Computed values

At the r2SCAN meta-GGA level, Ag5CuV2O8 (space group P1, triclinic) shows a shear modulus of 17 GPa and a Young's modulus (Y) of 46 GPa. At the r²SCAN+rVV10 level, MgCd3Sb8Si2Br16 (space group P-3m1, trigonal) shows a shear modulus of 7 GPa and a Young's modulus (Y) of 17 GPa. According to r²SCAN+rVV10, In2SiO5 (space group C2/c) has a shear modulus of 64 GPa and a Young's modulus (Y) of 168 GPa. According to r2SCAN meta-GGA, HfNiGe (space group F-43m, cubic) has a shear modulus of 93 GPa and a Young's modulus (Y) of 233 GPa. At the GGA-PBEsol level, YbSc4O6 (space group Cmcm) shows a shear modulus of 88 GPa and a Young's modulus (Y) of 224 GPa. According to r2SCAN meta-GGA, Ba2PF (space group R-3m) has a shear modulus of 16 GPa and a Young's modulus (Y) of 41 GPa. At the r2SCAN meta-GGA level, Mg3Pt3Au2Be (space group P-62m, hexagonal) shows a shear modulus of 39 GPa and a Young's modulus (Y) of 107 GPa. According to r2SCAN meta-GGA, Li2Zn2S3 (space group P42/nmc, tetragonal) has a shear modulus of 34 GPa and a Young's modulus (Y) of 86 GPa. At the r2SCAN meta-GGA level, GaSi2C4P (space group I-42m, tetragonal) shows a shear modulus of 191 GPa and a Young's modulus (Y) of 446 GPa. According to r²SCAN+rVV10, Cs4PbSnGe2 (space group I-4, tetragonal) has a shear modulus of 8 GPa and a Young's modulus (Y) of 20 GPa. According to r2SCAN meta-GGA, Rb2CuI3 (space group Pnma) has a shear modulus of 7 GPa and a Young's modulus (Y) of 18 GPa. At the r2SCAN meta-GGA level, LiSn4Se4S4 (space group F-43m) shows a shear modulus of 23 GPa and a Young's modulus (Y) of 59 GPa. At the r2SCAN meta-GGA level, Ta3Re (space group Fm-3m, cubic) shows a shear modulus of 79 GPa and a Young's modulus (Y) of 213 GPa. According to r2SCAN meta-GGA, W3Mo (space group Cmcm, orthorhombic) has a shear modulus of 152 GPa and a Young's modulus (Y) of 393 GPa. According to r2SCAN meta-GGA, titanium dioxide (TiO2) (space group Pbcn, orthorhombic) has a shear modulus of 105 GPa and a Young's modulus (Y) of 269 GPa. Experiment gives TiO2 (P42/mnm) a shear modulus of 111.5 GPa (polycrystal, 298 K, density 4250 kg/m3, read from graph). Experiment gives TiO2 (phase not stated) a Young's modulus of 283 GPa (298 K, isotropic average from single-crystal elastic constants). At the r2SCAN meta-GGA level, MnInCrS4 (space group Imma, orthorhombic) shows a shear modulus of 33 GPa and a Young's modulus (Y) of 87 GPa. At the DFT-LDA level, Ir2TaAl (space group I4/mmm, tetragonal) shows a shear modulus of 103 GPa and a Young's modulus (Y) of 277 GPa. At the r2SCAN meta-GGA level, Y2OsO6 (space group P42/mnm, tetragonal) shows a shear modulus of 61 GPa and a Young's modulus (Y) of 163 GPa. According to r2SCAN meta-GGA, sodium tungstate (Na2WO4) (space group C2/c, monoclinic) has a shear modulus of 12 GPa and a Young's modulus (Y) of 31 GPa. At the r2SCAN meta-GGA level, KPd5Ge3 (space group Cmcm) shows a shear modulus of 34 GPa and a Young's modulus (Y) of 92 GPa. At the r2SCAN meta-GGA level, L12 Mn3Ge (space group Pm-3m, cubic) shows a shear modulus of 67 GPa and a Young's modulus (Y) of 160 GPa. According to r2SCAN meta-GGA, Zr2VAl3 (space group P4/mmm, tetragonal) has a shear modulus of 54 GPa and a Young's modulus (Y) of 139 GPa. At the r2SCAN meta-GGA level, Ca2RuN2 (space group I4/mmm) shows a shear modulus of 38 GPa and a Young's modulus (Y) of 99 GPa. At the r2SCAN meta-GGA level, Ta5Nb3O20 (space group C2/m, monoclinic) shows a shear modulus of 75 GPa and a Young's modulus (Y) of 196 GPa.